Simulation summary

Crystal, Symmetry, Case, Theory, Remark, Result
Li2PdIn, F-43m, +2% uniaxial strain along [111], DFT-PBEsol, doubtful: it includes the strain energy of another functional's geometry, strain energy Es 4.751 meV per atom
tetragonal YSc2InN4, I-4m2, -0.75% (001) biaxial strain, PET-OMAD-S+D3(BJ) (machine-learned potential), -, strain energy Es 1.676 meV per atom; mean in-plane stress σ∥ (positive = tensile) -3.028 GPa
monoclinic Na2MgGeO4, C2/m, "ε_biax = +3% in the (001) plane, all other strains zero", DFT-PBEsol, -, strain energy Es 13.89 meV per atom; mean in-plane stress σ∥ (positive = tensile) 7.044 GPa
ilmenite-type MnGeO3, -, [0001] axis strained uniaxially by +2%, rigid-ion Morse (force field), -, "strain energy Es 3.014 meV per atom; uniaxial stress (+ tensile, − compressive) 4.557 GPa"
PbZrBr6, -, "freestanding sheet, both in-plane lattice constants changed by +3%", DFT-r2SCAN, -, "strain energy Es 5.208 meV per atom; average in-plane stress σ2D (+ tensile, − compressive) 0.494 N/m"
BiInSe3, -, "sheet, +1.6% biaxial strain in its plane", PBE+D4, -, "strain energy Es 4.224 meV per atom; average in-plane stress σ2D (+ tensile, − compressive) 1.407 N/m"
orthorhombic In2TeS, Ima2, [100]–[010] shear strain: +2.25%, PET-OMat-S (machine-learned potential), -, strain energy Es -0.302 meV per atom; shear component of the stress tensor 0.185 GPa
tetragonal Co2HfSi2, I4/mmm, "+2.4% [001] uniaxial strain, lateral dimensions fixed", PET-OMAD-S (machine-learned potential), -, "strain energy Es 7.064 meV per atom; uniaxial stress (+ tensile, − compressive) 7.340 GPa"
Al2NP, R3m, -0.75% biaxial strain in the (0001) plane, CHGNet 0.3.0 (machine-learned potential), doubtful: it relaxed to a cell whose proportions differ from the given one's by over 8%, strain energy Es 0.196 meV per atom; mean in-plane stress σ∥ (positive = tensile) -0.543 GPa
KF, Fm-3m, -1% uniaxial strain along [001], revPBE+D3(BJ), -, "strain energy Es 0.429 meV per atom; uniaxial stress (+ tensile, − compressive) -0.754 GPa"
tetragonal SrSnO3, P4/mbm, -1.5% (001) biaxial strain, rigid-ion Morse (force field), -, strain energy Es 5.163 meV per atom; mean in-plane stress σ∥ (positive = tensile) -4.244 GPa
tetragonal GdVO4, I41/amd, -2% (001) biaxial strain, SevenNet-0 (machine-learned potential), -, strain energy Es 7.761 meV per atom; mean in-plane stress σ∥ (positive = tensile) -4.545 GPa
rhombohedral CdB2HfO6, R-3, +0.8% (0001) biaxial strain, DFT-PBEsol, -, strain energy Es 1.112 meV per atom; mean in-plane stress σ∥ (positive = tensile) 2.245 GPa
Ti2W3, Fmmm, -2.25% biaxial strain in the (010) plane, EAM (force field), -, strain energy Es 22.58 meV per atom; mean in-plane stress σ∥ (positive = tensile) -10.13 GPa
hexagonal WS2, P63/mmc, [11-20] axis strained uniaxially by +1%, DFT (LDA), -, "strain energy Es 1.301 meV per atom; uniaxial stress (+ tensile, − compressive) 2.419 GPa"
LiAg3Cl4, P-43m, -3% biaxial strain in the (001) plane, DFT-PBE, -, strain energy Es 2.137 meV per atom; mean in-plane stress σ∥ (positive = tensile) -0.416 GPa
zinc-blende InSb, F-43m, +0.5% uniaxial strain along [001], DFT-PBE, -, "strain energy Es 0.086 meV per atom; uniaxial stress (+ tensile, − compressive) 0.162 GPa"
wurtzite ZnS, -, +1.5% (10-10) biaxial strain, Stillinger-Weber (force field), -, strain energy Es 2.539 meV per atom; mean in-plane stress σ∥ (positive = tensile) 1.333 GPa
monoclinic YScNb2O8, P2, -1.5% (001) biaxial strain, MACE-MPA-0 (machine-learned potential), -, strain energy Es 4.123 meV per atom; mean in-plane stress σ∥ (positive = tensile) -3.524 GPa
monoclinic CoNi2Cu, C2/m, -2% (001) biaxial strain, PET-OMat-S (machine-learned potential), -, strain energy Es 8.425 meV per atom; mean in-plane stress σ∥ (positive = tensile) -6.362 GPa
MgZn4O5, C2/m, +2.25% uniaxial strain along [001], r2SCAN+D4, -, "strain energy Es 4.054 meV per atom; uniaxial stress (+ tensile, − compressive) 6.116 GPa"
monoclinic InAl3P2As2, Pm, +2.4% (001) biaxial strain, GFN1-xTB (tight binding), -, strain energy Es 9.022 meV per atom; mean in-plane stress σ∥ (positive = tensile) 2.613 GPa
GeSb2SeTe3, -, "freestanding sheet, -1% uniaxial strain along the shortest lattice vector", SevenNet-0 (machine-learned potential), -, strain energy Es 0.336 meV per atom; uniaxial stress as force per unit width (positive for tension) -0.494 N/m
hexagonal WMoN2, P63/mmc, -1.5% (0001) biaxial strain, PET-MAD-S 1.6 (machine-learned potential), -, strain energy Es 9.039 meV per atom; mean in-plane stress σ∥ (positive = tensile) -9.872 GPa
zinc blende InAs, -, -0.8% (001) biaxial strain, DFT-PBE, -, strain energy Es 0.799 meV per atom; mean in-plane stress σ∥ (positive = tensile) -0.550 GPa
rhombohedral Pb3Sn2S2Se3, R3m, +1.5% (001) biaxial strain, DFT-PBE, -, strain energy Es 1.091 meV per atom; mean in-plane stress σ∥ (positive = tensile) 0.547 GPa
tetragonal HfSnSi2O8, I-4m2, +1% (110) biaxial strain, DFT-PBE, -, strain energy Es 2.012 meV per atom; mean in-plane stress σ∥ (positive = tensile) 3.003 GPa
monoclinic SnBr4, P21/c, [010]–[001] shear strain: +0.75%, rev-vdW-DF2, -, strain energy Es 0.028 meV per atom; shear component of the stress tensor 0.034 GPa
orthorhombic In4P2AsSb, Pmm2, [010] axis strained uniaxially by +0.75%, PBE+D4, -, "strain energy Es 0.261 meV per atom; uniaxial stress (+ tensile, − compressive) 0.428 GPa"
bilayer iridate Sr3Ir2O7, Ccce, [100] axis strained uniaxially by -2%, DFT-r2SCAN, -, "strain energy Es 2.161 meV per atom; uniaxial stress (+ tensile, − compressive) -2.566 GPa"
tetragonal WO3, P4/ncc, -3% (100) biaxial strain, PET-OMAD-S (machine-learned potential), -, strain energy Es 17.92 meV per atom; mean in-plane stress σ∥ (positive = tensile) -7.658 GPa
NiCu2Al, R-3m, "+2.25% uniaxial strain along [0001], other dimensions held", MACE-MPA-0 (machine-learned potential), -, "strain energy Es 4.375 meV per atom; uniaxial stress (+ tensile, − compressive) 4.831 GPa"